Computed values

[rev-vdW-DF2] adsorbate-free Cu(100) surface, ordered monolayer of the thiol C6HF5S (R-SH → RS* + ½ H2, R = pentafluorophenyl), 3.94 molecules per nm², 2 per cell (remark: this kind of calculation missed its lab check; without the metal adatoms that real thiolates bind; such tilts were far too large): mean tilt of the tails from the surface normal = 3 degrees
[rev-vdW-DF2] bare rutile TiO2(110), ordered monolayer of the sulfonic acid C4H10O3S (R-SO3H → RSO3* + H*, R = butyl, H* on a surface anion), 3.49 molecules per nm², 2 per cell (remark: this kind of calculation missed its lab check; sensitive to the slab's thickness; such tilts were far too large): mean tilt of the tails from the surface normal = 49.5 degrees